Simulation summary

When an O atom (bonded to 1 Ga and 3 Zn at 1.77 to 2.33 Å) in amorphous GaZnO_x (Ga/Zn = 1/5) (quenched structure 2, no defects) is calculated with HSE06 on r²SCAN geometries (remark: such values missed their lab check; a learned potential made the glass), the C_Q(¹⁷O) is -3.57 MHz.
We ran ωB97M-V//ωB97X-D3(BJ) (ωB97X-V for some structures) on the gas-phase oxidative addition MoCp(CO)(NO) + NH3 → MoH(NH2)Cp(CO)(NO) (remark: this method missed its lab check on transition metals' reaction enthalpies) and found that its heat of reaction ΔH at 298 K is -46.1 kJ mol⁻¹, its Gibbs free energy of reaction at 100 °C and 1 bar is 11.6 kJ mol⁻¹, its Gibbs free energy of reaction at 200 °C and 1 bar is 26.9 kJ mol⁻¹, its Gibbs free energy of reaction at 300 °C and 1 bar is 42.1 kJ mol⁻¹ and its Gibbs free energy of reaction at 400 °C and 1 bar is 57.0 kJ mol⁻¹.